Crystal	Symmetry	System	Method	Remark	Result
rutile SnO2	-	Zn_{Sn} defect, charge 0, spin 1, about C2v symmetry, nucleus: Sn with 6 O at 2.01 to 2.14 Å, 2.14 Å from the atom with the most spin, mean of 2 alike	HSE06	a lower, rearranged state exists; the isotropic part lacks core polarization	smallest-magnitude principal value of the ¹¹⁹Sn hyperfine tensor 72.4 MHz; intermediate-magnitude principal value of the ¹¹⁹Sn hyperfine tensor 74.2 MHz; A(¹¹⁹Sn) principal value (largest in magnitude) 81.9 MHz
cubic OsSi	Pm-3m	free-standing 1.91 nm thick (100) film, 13 atomic layers, both faces Si-terminated	RPBE on rescaled r2SCAN geometries	functionals differ widely on its moments	density of states at the Fermi level 0.410 states/(eV atom)
AlH(CH3)2* dissociation to Al(CH3)2* + H* on the RuAl(110) surface exposing both Al and Ru	-	-	optB88-vdW//rev-vdW-DF2	the same calculation in rev-vdW-DF2 missed its lab check; it probably has a faster way to split	energy barrier for the surface reaction from the adsorbed initial state 0.24 eV; TS energy vs. gas-phase reactant -2.44 eV
F occupying the oxygen site in amorphous 1:2:1 In-Ga-Zn oxide	-	at an O site originally bonded to Ga at 1.82 Å, Ga at 1.85 Å, Ga at 2.09 Å	HISS	a learned potential made the glass; not checked against measurements; one site in one model	Fermi level, counted upwards from the conduction band minimum, at which the ion takes two electrons and parts into a neutral O vacancy and a distant ion (charge +1) -0.02 eV
o-HfO2	Pca2_1	F_{O}-Sr_{Hf} pair, in its lowest form at each charge	DD-r2SCAN	not checked against measurements	minimum eigenvalue of the elastic dipole tensor P(q = -3), electron chemical potential at the VBM (positive for a defect that expands the host) 15.6 eV; intermediate principal component of the defect elastic dipole in charge state -3, Fermi energy at the valence-band maximum, positive for a defect that expands the host 22.2 eV; P1 in the -3 charge state for EF = Ev (elastic dipole principal values ordered P1 ≥ P2 ≥ P3, positive for dilatation of the crystal) 34.1 eV
rhombohedral YOF	R-3m	interstitial Cr, with the pure elements as reservoirs	HSE06	a lower state may be missing; a hybrid suits this metal reservoir poorly; not checked against measurements	E_form at the VBM (q = 0) 6.38 eV; E_form at the VBM (q = -1) 12.63 eV; E_form at the VBM (q = -2) 18.92 eV
bare GaN(10-10)	-	Cl atom (bonded to Si; Cl-Si 2.09 Å; one of 2 alike) of intact adsorbed Si2Cl6, coverage 1.01 per nm²	r2SCAN ΔSCF on r2SCAN+rVV10 geometries	not checked against measurements; partly dissociated, with a bond stretched by over 18%; at best metastable, as a reacted form is lower	Cl 2p3/2 binding energy minus that of Cl bonded to Si in gaseous Si2Cl6 -1.85 eV; initial-state contribution to the Cl 2p3/2 core-level shift relative to Cl bonded to Si in gas-phase Si2Cl6 -0.36 eV; final-state component ΔE_final of the Cl 2p3/2 shift from Cl bonded to Si in Si2Cl6 gas -1.49 eV
ZnTe	-	Fe_{Zn} defect, net spin 4 μB at charge 0 and 3 μB at charge -1	r2SCAN	such energies were too low in their lab check	vertical luminescence energy for conduction-band electron capture, initial defect charge 0 0.37 eV; vertical optical ionization energy, electron to the conduction band, initial charge state -1 0.62 eV; photon energy of vertical emission on hole capture at charge -1, if radiative 1.18 eV; vertical photoionization energy for hole emission from charge state 0 1.43 eV
hydrogen interstitial defect in a-In-Si-O, In/Si = 5/1	-	155-atom sample no. 4, Fermi level at the conduction band minimum, against ½H2	HISS	a learned potential made the glass; the activation energy is too high, to judge by measurements on In-Ga-Zn oxides	formation energy of the most stable site plus percolation barrier for migration, charge +1 0.53 eV
phosphosilicate glass with one P to eight Si (modelled as Si32P4O74)	-	reaction P=O + HCl → P(Cl)-OH of one molecule with one P=O bond, at one 1.45 Å bond picked for a low transition state, with the attacked P bonded to 4 O, and the double bond's O to 1 P	PBE0-D3(BJ) on r2SCAN+rVV10 geometries	not checked against measurements; the glass is a bond-switching model	E(pre-reaction complex) − E(empty glass) − E(free molecule) -0.33 eV
O vacancy with added NH near the interface of amorphous Al2O3 on amorphous InGaZnO4	-	0.2 Å into the amorphous InGaZnO4 from interface 1	TASK	one site in one model; the glass itself may hold the carrier; the passivant doesn't stay bonded at the defect; the defect moves or rebonds away from this site; includes a wider rearrangement of the stack; an unsure charge correction; the same calculation in HSE06 missed its lab check	+5/+3 trap level above the valence band edge of amorphous InGaZnO4 0.94 eV
Zr-O bond breaking by H3PO4(aq) in ZrO2 modeled as a Zr(OH)3-OZr(OH)3 cluster	-	no further explicit waters, etchant at 1 mol/L, a path on which the metal first binds the new group	ωB97M-V/SMD//B3LYP-D4	this method missed its lab check; in ωB97M-V/SMD it lies below a neighboring minimum, so is no barrier from that side; includes the metal's uptake of water; the metal may hold too few waters; forms with a further bridge, which can be much lower, were left out	Gibbs energy of activation Δ‡G for TS1 measured from the isolated reactants (formation of the Zr-O bond, 25 °C) -22.6 kJ/mol; Gibbs energy ΔG of transition state 2 (transfer of hydrogen) relative to the infinitely separated reactants at 25 °C -29.3 kJ/mol
(110) face of bare niobium	-	ordered monolayer of the thiol C8H18S (R-SH → RS* + ½ H2, R = octyl)	rev-vdW-DF2	not checked against measurements; a small difference, which magnifies errors	ΔE per added molecule (3.72 → 4.34 molecules/nm², ΔE < 0 favorable) -3.4 eV; ΔE per added molecule (4.34 → 5.21 molecules/nm², ΔE < 0 favorable) -2.1 eV
Al7BN8	Cm	Gd on B's site, an ordered alloy, in the growth that favours it most, with chemical potentials relative to the elements of -1.4 eV for Gd and -0.47 eV for B	r2SCAN with HSE06 band edges + a polaron self-interaction correction	the host itself is unstable; the chemical potentials are unsure; not converged with the cell's size; the guest's 4f shell is frozen; not checked against measurements	E_form at the VBM (q = +1) -1.06 eV
Si on Ga's site near the interface of Si3N4 on the polar faces of Al0.25Ga0.75N	-	3.9 Å into the Al0.25Ga0.75N from interface 2, the N face, (000-1), of Al0.25Ga0.75N against Si3N4, at a site bonded to 4 N, Fermi level at the VBM of Al0.25Ga0.75N, against Si and α-Ga	r2SCAN	one site in one model; not checked against measurements	formation energy, charge state +1 -2.80 eV
water-induced Si–N bond scission in aqueous Si(NH2)3-N(CH3)SiH3 (a molecular model of SiCN)	-	3 further explicit waters, in pure water, an alternative to the lowest path found, associative path	r2SCAN-D4/SMD//B3LYP-D4	this method missed its lab check; ωB97M-V's Si-N barriers are far below those from measured etch rates	Gibbs free energy barrier at 25 °C (largest rise from the reactants or any preceding minimum) 92.6 kJ/mol
adsorbate-free W(110)	-	reaction NH2* → NH* + H* (ligand's decomposition on a metal; following NH3 → NH2* + H), 1.13 nm² cell	r2SCAN+rVV10	-	TS bond length of the N–H bond that is cleaved 1.21 Å; lower bound on ν_imag at the transition state 834 cm-1
wurtzite AlN	P63mc	Sc on Al's site next to a vacancy of Al, in its lowest form at each charge	DD-r2SCAN	not checked against measurements	minimum eigenvalue of the elastic dipole tensor P(q = -2), electron chemical potential at the VBM (positive for a defect that expands the host) -6.1 eV; intermediate principal component of the defect elastic dipole in charge state -2, Fermi energy at the valence-band maximum, positive for a defect that expands the host 27.6 eV; P1 in the -2 charge state for EF = Ev (elastic dipole principal values ordered P1 ≥ P2 ≥ P3, positive for dilatation of the crystal) 29.4 eV
Si DB (3 N back-bonds) with P on the Si site, Si3N4 on polar GaN, near-interface	-	5.1 Å into the amorphous Si3N4 from interface 2, the N face, (000-1), of GaN against Si3N4	HSE06	one site in one model	net spin magnetic moment in charge state +1 1 μB; minimum bond length at the P atom (P–N bond), charge state +1 1.613 Å; IAO charge of the P atom, charge state +1 1.39 e; maximum on-site spin moment from Hirshfeld partitioning, on P, charge state +1 0.50 μB
SiHCl3* → SiCl3* + H* on I-precovered, Si-terminated tetragonal MoSi2(112) (5.6 I/nm²)	-	1.24 nm² cell	harmonic transition-state theory on RPBE//rev-vdW-DF2	the barrier may be too high, as the path starts above the reactants' lowest state; the surface itself rearranges; the layer rearranges into a higher form than its reference, and a lower one may exist; the search may have missed a lower arrangement of the layer; may be too fast, as any rise to the separated fragments isn't counted	log10 of the reactive sticking probability at 300 °C, assuming no blocking by the layer -36.0
rutile TiO2	P4_2/mnm	Cu_{Ti} defect, net spin 1 μB at charge -2 and 0 μB at charge -3	HSE06	the carrier changes its orbital on the way; depends on the cell's size; the host also self-traps holes; from an extrapolated curve; such barriers missed their lab check, and real ones can be far lower	Eb,p (classical, CC diagram, q = -3 before capture) 1.44 eV
amorphous GaZnO_x (Ga/Zn = 1/2)	-	Ga atom (neighbours O at 1.85, 1.87 and 1.91 Å; H at 1.58 Å; nearest metal Zn at 2.96 Å; 1.58 Å from the defect) at an O vacancy holding two H (charge +2; as one H on metal and a hydroxyl; the missing O was bonded to 1 Ga and 3 Zn; nearest metals Ga at 1.7 Å, Zn at 2.3 Å, Zn at 2.8 Å, Zn at 3.0 Å and Zn at 3.4 Å)	HSE06 ΔSCF on r2SCAN geometries	not checked against measurements; a learned potential made the glass; without the cell's charged background, about 0.2 eV higher per unit of positive charge	EB(Ga 2p) − ⟨EB(Ga 2p, defect-free film)⟩ -0.04 eV
gaseous RhF3	-	-	ωB97M-V//ωB97X-D3(BJ)	-	singlet energy relative to the triplet 29.6 kJ/mol
diamond cubic Si	Fd-3m	Zn on Si's site next to interstitial O, net spin 0 μB at charge 0 and 1 μB at charge -1, in a metastable form at charge 0	HISS	such barriers missed their lab check, and real ones can be far lower	Marcus activation energy for electron capture by the defect in charge state 0 0.02 eV; activation barrier for capture of a hole at charge -1, Marcus model 0.13 eV
bare Co(0001)	-	ordered monolayer of the phosphonic acid C7H9O3P (R-PO(OH)2 → RPO3H* + ½ H2, R = benzyl), 3.17 molecules per nm², 1 per cell	rev-vdW-DF2	not checked against measurements	average reaction energy per adsorbate (uncoated surface and gas as reference, negative = favourable) -2.10 eV; reaction energy per unit area relative to the uncoated surface and gas-phase molecules (negative = favorable) -6.7 eV/nm²; work function Φ of the uncoated substrate 5.23 eV
C-doped GaAlAs2 (P-4m2, 1.4×10²¹ cm⁻³, 12.5% of Ga sites substituted)	-	ordered alloy, periodic array of neutral dopants, at the undoped r2SCAN lattice, no spin-orbit coupling	TASK on r2SCAN geometries	not checked against measurements; its carriers are neither clearly free nor bound	theoretical centre of gravity of the minority-spin impurity band in the band gap above the top of the valence band 1.56 eV; theoretical low-energy edge of the spin-minority impurity band (IB) in the forbidden gap, measured from the VB top 0.95 eV; theoretical energy from the top of the valence band to the top of the minority-spin impurity band within the bandgap 1.73 eV; occupation of the minority-spin impurity band in the band gap 14 %; in-gap IB weight on C (minority spin, ↓) 22 %; projection of the spin-down (minority) in-gap impurity band onto the atoms adjacent to C 38 %
4H-SiC(0001), with one OH on each top Si atom	-	band of the Si-O stretch of OH bonded to Si (the lower in wavenumber of 2 such; 11 modes per cell), 1.0 nm² cell	PBEsol	an idealized termination	harmonic band position averaged over modes with intensities as weights 833 cm-1
amorphous InGaO_x (In/Ga = 2/1)	-	In atom (bonded to 5 O and 1 H; to 6 O without the defect; 2.18 Å from the defect) at an O vacancy holding one H (charge +1; as H on metal; the missing O was bonded to 3 In and 1 Ga; nearest metals In at 2.2 Å, In at 2.2 Å, In at 2.2 Å, Ga at 2.3 Å and Ga at 4.0 Å)	r2SCAN	not checked against measurements; a learned potential made the glass; without the cell's charged background, about 0.2 eV higher per unit of positive charge; with the core hole its sign may differ	In 1s binding energy shift in the initial-state approximation, relative to the In mean in the pristine film 0.06 eV; ΔEB(In 1s, initial state) with respect to the same site in the defect-free cell 0.35 eV
bare TiN(100)	-	ordered monolayer of the alkyne C12H5F17 (R-C≡CH → RCC* + ½ H2, R = 1H,1H,2H,2H-perfluorodecyl), 2.8 molecules per nm², 1 per cell	optB88-vdW on rev-vdW-DF2 geometries	not checked against measurements; noisy by about 0.05 eV	work function Φ of the uncoated substrate 3.19 eV
the aqueous cleavage of the Si-Si bond of Si(NH2)3-SiH3 (a cluster model of silicon-rich nitride) by HF2⁻	-	3 further explicit waters, etchant at 1 mol/L, associative path	ωB97M-V/C-PCM//B3LYP-D4	this method missed its lab check	Gibbs energy at 25 °C of the third reaction intermediate (bond broken, new group bonded to the center) minus that of the separated reactants -33.4 kJ/mol; G_rel of the 4th TS (H transfer, 25 °C, zero at separated reactants) -6.8 kJ/mol; free energy of the product complex with respect to the isolated reactants at 25 °C -117.8 kJ/mol
third saddle point on the path for oxidation of the Ge-Se bond of the GeH2(OH)-SeGeH3 cluster (GeSe model) by H2O2 in water	-	3 further explicit waters, etchant at 1 mol/L, multistep oxidation; at this point: Ge-O forms, Ge-Se breaks and H transfer	B3LYP-D4/C-PCM	-	Ge–Se(leaving group) distance 2.558 Å; imaginary-mode frequency νi (magnitude) 730 cm-1; Ge···O distance for the bond being formed 2.052 Å; bond angle between the attacking and departing groups 80 °
hexagonal WC	P-6m2	He trapped at a vacancy of W, He next to 6 C and 8 W, including the vacancy's formation, He taken from He gas, removed W referred to the pure element	r2SCAN+rVV10 on rescaled r2SCAN geometries	not checked against measurements	energy of solution ΔE_sol (ZPE not included) 8.04 eV; solution energy with zero-point vibrational energy (ZPVE) evaluated at the r2SCAN level 8.15 eV